r2SCAN predicts that a Ga atom (bonded to 4 O; 3.25 Å from the defect) at an O vacancy holding one H (charge +1; as H on metal; the missing O was bonded to 1 In and 2 Ga; nearest metals Ga at 1.5 Å, Ga at 2.0 Å, In at 2.5 Å, In at 3.2 Å and Ga at 3.6 Å) in amorphous InGaZnO4 quenched at 3 K/ps (remark: not checked against measurements; a learned potential made the glass; includes a lasting rearrangement of the glass; without the cell's charged background, about 0.2 eV higher per unit of positive charge; with the core hole its sign may differ) has an initial-state Ga 1s core-level binding energy shift relative to the Ga average in the defect-free film of 0.22 eV and a Ga 1s binding energy shift without final-state effects, relative to the same atom in the absence of the defect of -0.07 eV.